{"formula": "am-InGaZnO4", "case": "Ga atom (neighbours O at 1.90, 1.91, 1.91 and 2.01 Å; H at 1.73 Å; nearest metal Zn at 3.05 Å; 1.73 Å from the defect) at an O vacancy holding one H (charge +1; as H on metal; the missing O was bonded to 3 In and 1 Ga; nearest metals Ga at 1.9 Å, In at 2.2 Å, In at 2.4 Å, In at 2.6 Å and Ga at 3.6 Å)", "xc": "r2SCAN ΔSCF", "remark": "not checked against measurements; a learned potential made the glass; without the cell's charged background, about 0.2 eV higher per unit of positive charge", "core-level Ga 2p binding-energy shift (relative to its element's mean in the defect-free film) [eV]": 0.51}